Task: estimate the LDA result for Hf4Zr3ScSi4Ge4 (space group Cm) (remark: doubtful: it includes the strain energy of another functional's geometry).
Answer: mixing energy relative to HfZrSiGe and HfScSiGe in the Pmn21 structure -1.520 meV atom⁻¹